First-principles data

When AlCdIrTi (space group F4̄3m, no. 216) is calculated with r2SCAN, the formation energy is -0.52 eV/atom.
When F₆InLa (space group Fm3̄m, no. 225) is calculated with PBEsol, the static dielectric constant is 6.3.
When AlF₉Sc₂ (space group P3̄m1, no. 164) is calculated with HSE06 (remark: doubtful: it includes the strain energy of another functional's geometry), the energy of mixing from AlF3 and ScF3 in the Pm-3m structure is -0.538 meV/atom.
When AgAl₃Cu₂Sc₂Zr (space group Amm2, no. 38) is calculated with PBEsol, the volume is 17.0 Å³/atom.
We ran OFR2 on S₅Se₃Zr₄ (space group Pm, no. 6) and found that its electron effective mass is 0.72 m_e.
We ran HSE06 on Cu₂InO₂ScTe₂ (space group P4mm, no. 99) and found that its lowest optical phonon at the zone centre (negative if imaginary) is 11.58 cm⁻¹.
We ran HSEsol on HgPb₃S₃Se (space group Pmmm, no. 47) and found that its calculated band gap is 0.00 eV.
When CN₂Nb₂Ti (space group P3̄m1, no. 164) is calculated with WC, the formation energy is -1.26 eV/atom.
When Al₃As₃In₂P₂ (space group R3m, no. 160) (+0.5% biaxial strain parallel to (0001)) is calculated with PBEsol (remark: doubtful), the static dielectric constant is 12.7.
In the lab, GeMo3 (A15, Pm-3n) shows a band gap of 0 eV (a metal, no gap). When GeMo₃ (space group P4/mmm, no. 123) is calculated with HSE06, the calculated band gap is 0.00 eV.
We ran r2SCAN on V3Nb3Pt2 (space group Pmm2) (on the lattice of Ta3Nb3Pt2) and found that its magnetic moment is 0.51 μB/atom.
When CsRbS₂ (space group Imm2, no. 44) is calculated with M05-2X, the calculated smallest direct gap is 5.090 eV.
We ran PET-MAD-S 1.6 (machine-learned potential) on LuN₂Ta (space group P6₃/mmc, no. 194) and found that its bulk modulus is 245 GPa.
We ran HSE06 on AgCl₆IrK₂ (space group P3̄m1, no. 164) (under uniaxial strain of -0.5% in the [11̄00] direction) and found that its volume is 28.9 Å³/atom.
When CrGaRu₂ (space group Fm3̄m, no. 225) is calculated with HSE06 (remark: doubtful), the density of states within about 0.2 eV of the Fermi level is 0.438 states/eV per atom, the spin polarisation near the Fermi level is 28.96 % and the largest spin moment on one atom is 2.991 μB.
When CGaTaZr (space group P3̄m1, no. 164) is calculated with MACE-MPA-0 (machine-learned potential), the formation energy is -0.63 eV/atom.
When PdPt₇ (space group Fm3̄m, no. 225) is calculated with PET-OMat-S (machine-learned potential), the shear modulus (Hill average) is 41.90 GPa, the Young's modulus (Hill average) is 118.7 GPa, the elastic constant C11 is 263.9 GPa, the elastic constant C12 is 225.5 GPa, the elastic constant C44 is 70.18 GPa and the Poisson's ratio (Hill average) is 0.417.
When BaRu₂Sb₂ (space group I4/mmm, no. 139) is calculated with TM, the density of states within about 0.2 eV of the Fermi level is 0.389 states/eV per atom.
We ran r2SCAN+SOC on Hf₃Sb₄ScTi₄ (space group I4mm, no. 107) and found that its density of states within about 0.4 eV of the Fermi level is 0.608 states/eV per atom.
We ran r2SCAN+SOC on Cu₂Mg₆Pd (space group P3̄m1, no. 164) and found that its density of states within about 0.2 eV of the Fermi level is 0.293 states/eV per atom.
We ran PBEsol on Sr4Te2BrCl3 (space group Cm) and found that its volume is 31.7 Å³/atom.
We ran PET-OMat-S (machine-learned potential) on Al₂N₅Sb₃ (space group I4̄m2, no. 119) and found that its formation energy is -0.09 eV/atom.
In experiments on GeSe2 (amorphous), the density is 4.22 g/cm³. When GeSe₂ (space group P6₃mc, no. 186) is calculated with r2SCAN+rVV10, the lattice constant a is 3.597 Å, the lattice constant c is 12.26 Å, the density is 5.575 g/cm³, the mean distance to the nearest neighbour is 2.557 Å, the shortest distance from Se to its first shell of neighbours is 2.557 Å and the longest distance from Se to its first shell of neighbours is 2.559 Å.
When N₂OTi₂ (space group C2/m, no. 12) is calculated with r2SCAN+D3(BJ), the volume is 10.8 Å³/atom.